First-principles data

Calculations on AlB3PNAs2 [Cm] with GFN1-xTB (tight binding) yield a bulk modulus B$_{0}$ of 136 GPa.

With SevenNet-l3i5 (machine-learned potential), we obtain for K2PtCl6-type RuK$_{2}$Br$_{6}$ a bulk modulus B$_{0}$ of 12 GPa.

With PBEsol, we obtain for GaAuZr [F$\bar{4}$3m] a bulk modulus B$_{0}$ of 130 GPa.

Calculations on CsNaHgF6 [P312] with SevenNet-0 (machine-learned potential) (remark: doubtful: the cell is unstable against strain in DFT) yield a bulk modulus B$_{0}$ of 16 GPa.

With PET-OMat-S (machine-learned potential), we obtain for Cd$_{2}$RuTa$_{3}$ [P4/mmm] a bulk modulus B$_{0}$ of 141 GPa.

Calculations on Ca$_{3}$SeO$_{6}$ [R$\bar{3}$] with PBEsol yield a bulk modulus B$_{0}$ of 120 GPa.

Calculations on Sn$_{2}$ZrN$_{4}$ [R3m] with PET-OMAD-S+D3(BJ) (machine-learned potential) yield a bulk modulus B$_{0}$ of 191 GPa.

With PBEsol, we obtain for Ti$_{3}$Ta$_{3}$CN$_{2}$ [P3m1] a bulk modulus B$_{0}$ of 233 GPa.

Calculations on CaHOAt [C2/m] with HSE03 yield a bulk modulus B$_{0}$ of 21 GPa.

With PET-OMAD-S (machine-learned potential), we obtain for NbTi$_{3}$Hf$_{2}$N$_{6}$ [P$\bar{6}$m2] a bulk modulus B$_{0}$ of 257 GPa.

Calculations on Li2AgPO4 [I-42m] with PBEsol yield a bulk modulus B$_{0}$ of 78 GPa.

With PET-MAD-S 1.6 (machine-learned potential), we obtain for V$_{4}$C$_{3}$ [C2/m] a bulk modulus B$_{0}$ of 225 GPa.

With PBEsol, we obtain for RbCdIrCl6 [P312] a bulk modulus B$_{0}$ of 18 GPa.

Calculations on Ir$_{4}$LaSr [F$\bar{4}$3m] with r2SCAN yield a bulk modulus B$_{0}$ of 174 GPa.

Calculations on Al$_{4}$Te$_{4}$BrClI$_{2}$ [P1] with PET-MAD-S 1.6+D3(BJ) (machine-learned potential) yield a bulk modulus B$_{0}$ of 12 GPa.

Calculations on Al$_{2}$V$_{3}$Ti$_{3}$C$_{4}$ [P$\bar{3}$m1] with PET-MAD-S 1.6 (machine-learned potential) yield a bulk modulus B$_{0}$ of 159 GPa.

Calculations on CuBe$_{5}$ [F$\bar{4}$3m] with MACE-MPA-0 (machine-learned potential) yield a bulk modulus B$_{0}$ of 153 GPa.

With PBEsol, we obtain for Be4Se3O [P-43m] a bulk modulus B$_{0}$ of 98 GPa.

With PBEsol, we obtain for K$_{4}$BrCl$_{3}$ [Imm2] a bulk modulus B$_{0}$ of 13 GPa.

Calculations on BaSrZnO2Br2 [Cm] with MACE-MPA-0 (machine-learned potential) yield a bulk modulus B$_{0}$ of 34 GPa.

With SevenNet-l3i5 (machine-learned potential), we obtain for IrCo$_{3}$Sc$_{2}$ [R$\bar{3}$m] a bulk modulus B$_{0}$ of 156 GPa.

Calculations on Hg$_{3}$SSe$_{2}$ [P31m] with PBEsol yield a bulk modulus B$_{0}$ of 54 GPa.

Calculations on CuWHf [P4/nmm] with HSE06 yield a bulk modulus B$_{0}$ of 178 GPa.

Calculations on cubic ZrP with PBEsol yield a bulk modulus B$_{0}$ of 148 GPa.

With MACE-MPA-0 (machine-learned potential), we obtain for K2TlInBr4 [P2/m] a bulk modulus B$_{0}$ of 16 GPa.

Calculations on GaMn$_{5}$ [Cmmm] with PBEsol yield a bulk modulus B$_{0}$ of 225 GPa.

With PBEsol, we obtain for Hg$_{3}$MgO$_{4}$ [Pmmm] a bulk modulus B$_{0}$ of 124 GPa.

With PET-MAD-S 1.6 (machine-learned potential), we obtain for Y4Te3Se5 [Fmm2] a bulk modulus B$_{0}$ of 71 GPa.

With PBEsol, we obtain for Hg4BiSb7 [P3m1] a bulk modulus B$_{0}$ of 39 GPa.

With MACE-MPA-0 (machine-learned potential), we obtain for MgAgSr$_{2}$ [Amm2] a bulk modulus B$_{0}$ of 19 GPa.

With HSE06, we obtain for PdCu4Sb [F-43m] a bulk modulus B$_{0}$ of 120 GPa.

With rigid-ion Morse (force field), we obtain for ZnSr$_{5}$O$_{6}$ [C2/m] a bulk modulus B$_{0}$ of 75 GPa.